Bi4GeS7 (Cm, no. 8) by r2SCAN → refractive index n for polarisation along θ = 13° from z, φ = 0° from x 3.351, refractive index n for polarisation along θ = 77° from z, φ = 180° from x 3.835, refractive index for light polarized along the b axis 4.062
Y2MnO4(AsO4) (I-4m2) by r2SCAN+U and HSE06 → high-frequency dielectric constant 3.64, lattice contribution to the permittivity ε_latt 7.19, refractive index n 1.91, birefringence 0.183, R (below Eg) 0.097, αe 17.5 Å³ per formula unit
ordered Ba0.5Sr0.5AgAs (P-3m1, no. 164), conduction electrons by HSE06 with spin–orbit coupling → thermoelectric power (TEP) at 900 K with doping of 1e+18 per cubic centimetre -59 uV/K, thermoelectric power (TEP) at 900 K with doping of 1e+19 per cubic centimetre -445 uV/K, thermoelectric power (TEP) at 900 K with doping of 1e+20 per cubic centimetre -296 uV/K, thermoelectric power (TEP) at 900 K with doping of 1e+21 per cubic centimetre -128 uV/K
BaGeSe2 (Pmc2_1, no. 26) by r2SCAN+rVV10 and r2SCAN → dominant Raman mode frequency 97 1/cm, strongest Raman peak area as % of total spectral area 65, Raman scattering efficiency of the most intense mode 18000 ×10⁻⁹ per cm per sr, Raman scattering efficiency integrated over the whole spectrum 29000 ×10⁻⁹ per cm per sr, average electronic contribution to the dielectric constant 8.36
ScP2S6 (R3, no. 146), 300 K by r2SCAN+rVV10 → cubic anharmonicity of the forces at classical thermal amplitudes as a percentage of the harmonic term 20, four-phonon scattering as a percentage of all scattering of heat-carrying phonons 6, percentage of lattice thermal conductivity from wave-like tunnelling 3
Sc2GeS4 (Pnma, no. 62) by r2SCAN → Sc-projected ⟨ωph⟩ 209 1/cm, Ge-projected ⟨ωph⟩ 104 1/cm, S-projected ⟨ωph⟩ 229 1/cm
YCuSnS3 (P2_1/m, no. 11), holes in the valence band by r2SCAN with spin–orbit coupling → thermoelectric power (TEP) at 600 K with doping of 1e+18 per cubic centimetre 647 uV/K, thermoelectric power (TEP) at 600 K with doping of 1e+19 per cubic centimetre 450 uV/K, thermoelectric power (TEP) at 600 K with doping of 1e+20 per cubic centimetre 266 uV/K, thermoelectric power (TEP) at 600 K with doping of 1e+21 per cubic centimetre 125 uV/K
GeSi2As3 (C2/m, no. 12) by r2SCAN+rVV10 → first-neighbor distance r(Si–Si) 2.33 Å, NN Si–As separation 2.37 Å, first-neighbor distance r(Ge–Ge) 2.44 Å
anorthite (CaAl2Si2O8) (P-1, no. 2), holes in the valence band by r2SCAN with spin–orbit coupling (remark: The holes are so heavy that they may hop rather than move in bands, which the calculation assumes) → thermoelectric power (TEP) at 900 K with doping of 1e+18 per cubic centimetre 834 uV/K, thermoelectric power (TEP) at 900 K with doping of 1e+19 per cubic centimetre 636 uV/K, thermoelectric power (TEP) at 900 K with doping of 1e+20 per cubic centimetre 437 uV/K, thermoelectric power (TEP) at 900 K with doping of 1e+21 per cubic centimetre 239 uV/K
durangite (NaAl(AsO4)F), 300 K by r2SCAN → median MFP of heat-carrying phonons 23 nm, median velocity of the phonons responsible for heat conduction 3.5 km/s, thermal-conductivity-weighted median phonon lifetime 5.4 ps
Bi2O2(SeO4) (Ccce), at 300 K by r2SCAN → median MFP of heat-carrying phonons 2.9 nm, median velocity of the phonons responsible for heat conduction 2.0 km/s, thermal-conductivity-weighted median phonon lifetime 2.0 ps
AlAsO3 (R-3, no. 148), conduction electrons by r2SCAN with spin–orbit coupling → thermoelectric power (TEP) at 900 K with doping of 1e+18 per cubic centimetre -786 uV/K, thermoelectric power (TEP) at 900 K with doping of 1e+19 per cubic centimetre -588 uV/K, thermoelectric power (TEP) at 900 K with doping of 1e+20 per cubic centimetre -390 uV/K, thermoelectric power (TEP) at 900 K with doping of 1e+21 per cubic centimetre -191 uV/K